DFT results

| Crystal | Space group | Theory | G$_{H}$ [GPa] | E$_{Hill}$ [GPa] | Elastic stiffness constant C$_{11}$ [GPa] | Elastic stiffness constant C$_{12}$ [GPa] | Elastic stiffness constant C$_{13}$ [GPa] | Elastic stiffness constant C$_{33}$ [GPa] |
|---|---|---|---|---|---|---|---|---|
| LaPdGaAl | R3m | PET-OMAD-S (machine-learned potential) | 29.53 | 79.07 | 145.7 | 75.19 | 51.41 | 105.8 |
| Hf$_{2}$SiGeO$_{8}$ | I$\bar{4}$m2, No. 119 | SevenNet-0 (machine-learned potential) | 89.43 | 234.3 | 365.7 | 84.06 | 133.9 | 434.6 |
| RhCo$_{3}$Te$_{4}$Br$_{4}$ | R3m, No. 160 | r2SCAN+rVV10 | 18.60 | 47.24 | 110.8 | 37.21 | 11.72 | 31.49 |
| Fe$_{3}$Ti$_{3}$AsP$_{2}$ | P$\bar{6}$2m, No. 189 | MACE-MPA-0 (machine-learned potential) | 88.06 | 229.1 | 314.2 | 106.2 | 151.8 | 275.1 |